First-principles data

compound  space group  case  method  remark  result
epitaxial Al0.25Ga0.75N on GaN(0001) with no misfit strain relaxation  -  N vacancy (charge +1; 4.2 Å into the GaN from the interface at the Ga face (0001) of GaN; nearest its centre are Ga at 2.0 Å, Ga at 2.0 Å and Ga at 2.0 Å) in a stack  PBEsol on HSE06 geometries  atoms' shifts narrowly missed their lab check; one small model of the interface; the alloy is an ordered stand-in  initial-state Ga 2p binding-energy shift caused by the defect (mean over 3 atoms 2.0 Å from the defect's centre, the lower in value of 2 sorts there) 0.90 eV; initial-state Ga 2p binding-energy shift caused by the defect (one atom 2.0 Å from the defect's centre, the higher in value of 2 sorts there) 0.97 eV; initial-state N 1s binding-energy shift caused by the defect (mean over 9 atoms 3.2 Å from the defect's centre, the lower in value of 2 sorts there) 0.48 eV; initial-state N 1s binding-energy shift caused by the defect (mean over 3 atoms 3.2 Å from the defect's centre, the higher in value of 2 sorts there) 0.53 eV; initial-state Ga 2p binding-energy shift caused by the defect (one atom 3.2 Å from the defect's centre) 0.31 eV
phosphorus at the Σ9 (114)[1-10] symmetric tilt grain boundary in fcc copper  -  substituting for Cu 0.6 Å from the boundary plane, one solute atom per 1.08 nm²  DFT (r2SCAN)  this method missed its lab check  segregation energy from a substitutional site in bulk Cu (negative if bound) -0.38 eV
sapphire (Al2O3)  -  Li incorporated on the Al sublattice, net spin 2 μB at charge +2 and 1 μB at charge +1  DD-r²SCAN  such values missed their lab check  vertical emission energy if radiative (electron capture at charge +2) 7.12 eV; vertical photoionization energy (hole release from charge +2) 3.03 eV
cubic C  Fd-3m, #227  substitutional Na impurity, charge -2, spin 1/2, about C3v symmetry  PBEsol on HSE06 geometries  not a gapped ground state in this method  net spin on all the C atoms 0.94 electrons; net spin on all the Na atoms 0.06 electrons